formula	case	theory	remark	result
slab model of the orthorhombic Pca21 Hf0.5Zr0.5O2 (110) surface (free-standing, 7 cation layers)	polar c axis, layer-by-layer Hf/Zr ordering, no adsorbates	r2SCAN on r2SCAN+rVV10 geometries	not checked against measurements	specific surface energy (mean of both faces) 1.81 J m-2; excess energy over the monoclinic bulk crystal (space group P21/c) 650.2 meV per cation; polymorph energy of the bulk from which the slab was cut, measured from the monoclinic (P21/c) bulk 55.3 meV per cation; absolute vacuum-level difference between the two surfaces 0.15 eV
slab model of the orthorhombic Pca21 HfO2 (111) surface (free-standing, 5 cation layers)	polar axis ∥ c, O→N substitution on the (+) face and H⁺ added on the (−) face, 1 each per cell (45 Å²)	r2SCAN+rVV10	not checked against measurements	specific surface energy (mean of both faces, relative to the crystal and free NH3 and H2O at 0 K) 1.87 J m-2; E − E_ref (ref.: bulk monoclinic P21/c with isolated NH3 and H2O at 0 K) 568.4 meV per cation; polymorph energy of the bulk from which the slab was cut, measured from the monoclinic (P21/c) bulk 44.8 meV per cation; total-energy change from the pristine slab per charge pair introduced at the surfaces, with NH3 as reactant and H2O as product (negative = exothermic) 0.586 eV
free-standing ZrO2 slab (parent phase: monoclinic P21/c, orientation: (010), cation layers: 6)	1x2 slab supercell without adsorbates	LDA on r2SCAN+rVV10 geometries	not checked against measurements	specific surface energy (mean of both faces) 1.58 J m-2; excess energy over the monoclinic bulk crystal (space group P21/c) 440.8 meV per cation; absolute vacuum-level difference between the two surfaces 0.00 eV